| Crystal | Space group | Case | Method | Remark | Result |
|---|---|---|---|---|---|
| indium(III) sulfide (In2S3) | Pbam | bromine incorporated on the sulfur sublattice (Br_S) (site 2 of 3), 1 in 24 | optB88-vdW | doubtful: it includes the strain energy of another functional's geometry | substitutional energy 0.34 eV |
| ScHf2Si2 | P4/mbm | - | MACE-MPA-0 (machine-learned potential) | without LO-TO splitting | maximum zone-center phonon frequency (no LO-TO splitting) 360 cm⁻¹ |